Simulation summary

When amorphous Ti57Cu33B10 is calculated with DFT-r2SCAN (remark: a learned potential made the glass; the density missed its lab check), the mean coordination by solid-angle shells is 12.073 and the mean bond length by solid-angle shells is 2.708 Å.
We ran r2SCAN+rVV10 shifted to the HSE06 gap on ZrI2Cl (Amm2) and found that its α at 589 nm (direct transitions only) is 17 per μm.
When recoil-free γ-ray resonance absorption by iridium-193 in CaIrN (P42/mmc, #131) is calculated with DFT-r2SCAN, the quadrupolar splitting for Ir is -8.88 mm/s, the EFG Vzz (Ir) is -57.5 ×10²¹ V/m² and the iridium electric field gradient (EFG) asymmetry parameter is 0.10.
When HfMoCr (Imma, #74) is calculated with DFT-r2SCAN (remark: The state that began with all its spins parallel has lost its moments, and lies 49 meV per spin above this order in r2SCAN, which is far less than parallel spins do in the model. So its spins don't follow the model, and none of these values can be relied on), the mean spins by Hirshfeld partitioning (Cr) is 1.90 μB.
We ran r2SCAN+rVV10 shifted to the HSE06 gap on W3MoSe2S6 (P-6m2) and found that its direct absorption onset at α = 10 μm⁻¹ is 2.37 eV, its α at 589 nm (direct transitions only) is 5.7 per μm and its maximum theoretical PV efficiency for a 0.5-micrometer-thick absorber (direct absorption only) is 11.6 %.
We ran r2SCAN+rVV10 on the tetragonal Ba2OTe(001)/cubic indium oxide (100) interface and found that its work of separation is 0.65 J/m2 and its interface dipole potential step ΔV is -1.99 eV.
We ran r2SCAN+rVV10 with HSE06 band edges on a vacancy on the H sublattice (V_H) in Hg(NO3)(OH) (P21/c, #14) (in equilibrium with the competing phases the host would decompose into) and found that its formation energy (EF = Eg/2) is 1.02 eV.
When Hf3Ir3GaGe2 (P-62m) is calculated with DFT-r2SCAN, the EFG Vzz (Hf) is -5.92 ×10²¹ V/m², the hafnium electric field gradient (EFG) asymmetry parameter is 0.10, the absolute value of the nuclear quadrupole coupling constant of hafnium is 482 MHz, the highest-frequency Hf NQR line is 103 MHz, the EFG Vzz (Ir) is 6.53 ×10²¹ V/m² and the iridium electric field gradient (EFG) asymmetry parameter is 0.26.
We ran DFT-r2SCAN on NaZn13-type LaCo13 and found that its CIE 1976 b* coordinate is -1.
When MnCo3As4 (P2/m, #10) is calculated with r2SCAN+SOC, the MAE density is 0.26 MJ/m³, the E_MCA is 0.063 meV per magnetic atom, the anisotropy field Ba is 1.1 T, the magnetic hardness parameter is 0.99 and the BH_max limit is 67 kJ/m³.
When a native Cd interstitial (Cd_i) in Cd2(SO4)(OH)2 (C2/c, #15) (at the allowed chemical potentials that minimize its formation energy) is calculated with r2SCAN with HSE06 band edges (remark: further charges may be stable), the formation energy (EF = Eg/2) is 0.81 eV.
When Sr4Fe3MoO12 (Im-3m) is calculated with r2SCAN+SOC, the Fe orbital moment for magnetization along the c axis is 0.010 μB and the m_orb(Fe) for M ∥ a is 0.016 μB.
We ran r2SCAN+SOC on Zr2Fe3Sn (P63/mmc, #194) and found that its Zr orbital moment for magnetization along the c axis is -0.023 μB, its Fe orbital moment for magnetization along the c axis is 0.055 μB, its m_orb(Zr) for M ∥ a is -0.032 μB and its m_orb(Fe) for M ∥ a is 0.066 μB.
We ran DFT-r2SCAN on ScGaS3 (Pnma, #62) and found that its electron-polaron mass m_pol is 2.5 m0, its Fröhlich coupling constant α for holes is 1.81, its stabilisation energy of the hole polaron is 80 meV and its polaron-renormalized hole effective mass is 1.9 m0.
When K8Br4Cl3 (C2/m, #12) is calculated with r2SCAN+rVV10, the K 3p orbital occupancy per atom is 5.9, the band center ε_3p − E_VBM of occupied K states is -15.57 eV, the Br 4p orbital occupancy per atom is 5.8, the band center ε_4p − E_VBM of occupied Br states is -4.69 eV, the Cl 3p orbital occupancy per atom is 5.8 and the band center ε_3p − E_VBM of occupied Cl states is -4.96 eV.
We ran r2SCAN+SOC on ScIn2VO6 (R3, #146) and found that its μ_orb of V (spins ∥ [0.11 1 0]) is -0.035 μB.
When Mn3Pd12Ga (P4/mmm, #123) is calculated with r2SCAN+SOC, the MAE density is 0.039 MJ/m³ and the E_MCA is 0.019 meV per magnetic atom.
We ran DFT-r2SCAN on Na3MoO4Cl (P4/nmm, #129) (at 300 kelvin) and found that its phonon frequency at which cumulative κ_lat reaches 90% of the total is 350 cm⁻¹.
When Bi2Te2Se (P21/m, #11) is calculated with HSE06+SOC, the Seebeck coefficient α without doping (third most conductive axis, T = 300 K) is 9 μV/K and the Seebeck coefficient α without doping (third most conductive axis, T = 600 K) is 0 μV/K.
We ran r2SCAN+rVV10 with HSE06 band edges on P63/mmc Sr(0001) on Fm-3m MgO(100) (remark: this method failed a lab check: a barrier's change between two metals on one substrate) and found that its barrier height ΦBn is 2.27 eV.
We ran DFT-HSE06 on P on a lattice site adjacent to P on a lattice site (P_C–P_C) in cubic diamond (C) (remark: P_C–P_C(-1) is lower with its parts further apart) and found that its total magnetization for charge state q = -1 is 1 μB.
We ran DFT-r2SCAN on SrPdAuSi2 (I-4m2, #119) and found that its EFG Vzz (Au) is 2.93 ×10²¹ V/m², its gold electric field gradient (EFG) asymmetry parameter is 0.00, its absolute value of the nuclear quadrupole coupling constant of gold is 38.8 MHz and its highest-frequency Au NQR line is 19.4 MHz.
When the silica(100) [I-42d]/cubic indium phosphide (110) interface is calculated with r2SCAN+rVV10, the work of separation is 0.58 J/m2 and the interface dipole potential step ΔV is 0.21 eV.
We ran DFT-r2SCAN on CaMn2Si2C (P4/mmm, #123) and found that its elastic anisotropy (universal index) is 0.29.